According to r2SCAN+rVV10, TlPbBiCl6 in P-31c has a Tl-site V_zz of 2.27 ×10²¹ V/m², a η of the EFG at Tl of 0.00, a Pb-site V_zz of 5.40 ×10²¹ V/m², a η of the EFG at Pb of 0.00, a Bi-site V_zz of 2.31 ×10²¹ V/m² and a η of the EFG at Bi of 0.00.
At the r2SCAN+rVV10 level, Na2CdBr2Cl2 in Cmmm shows an energy separation between the two highest valence bands of 0.47 eV.
At the r2SCAN level, Ba3Ru2OsO9 in R-3m shows a magnitude of the Ru spin magnetic moment with spin-orbit coupling of 0.61 μB, a magnitude of the Os spin magnetic moment with spin-orbit coupling of 0.86 μB, a magnitude of the O spin magnetic moment with spin-orbit coupling of 0.11 μB and a net spin magnetic moment including spin–orbit interaction of 0.26 μB per formula unit.
According to r2SCAN, alpha-titanium has a ρ × λ (worst axis) of 12.9 ×10⁻¹⁶ Ω m².
At the r2SCAN level, Hf2TiNiRh2Al3 in Amm2 shows an electron occupation of the 4d subshell per rhodium atom of 8.3, a mean energy of the filled rhodium 4d states measured from the Fermi level of -3.20 eV, an electron occupation of the 3p subshell per aluminum atom of 2.4 and a mean energy of the filled aluminum 3p states measured from the Fermi level of -3.09 eV.
At the GW (G₀W₀@r2SCAN) level, CuAu-ordered In0.5Ga0.5P in P-4m2 shows a calculated energy band gap of 1.8 eV. In the lab, In0.5Ga0.5P (alloy) shows a band gap of 1.99 eV (13 K, direct).
According to r2SCAN, Hf8MoPt2 in C2/m has an electron occupation of the 5d subshell per hafnium atom of 3.0, a mean energy of the filled hafnium 5d states measured from the Fermi level of -1.96 eV, an electron occupation of the 4d subshell per molybdenum atom of 5.6, a mean energy of the filled molybdenum 4d states measured from the Fermi level of -1.63 eV, an electron occupation of the 5d subshell per platinum atom of 8.7 and a mean energy of the filled platinum 5d states measured from the Fermi level of -4.45 eV.
According to r2SCAN, MgMn2Au9 in P4/mmm has a mean Bader basin volume V_Bader of Mg of 5.6 Å³, a mean Bader basin volume V_Bader of Mn of 11.3 Å³ and a mean Bader basin volume V_Bader of Au of 19.8 Å³.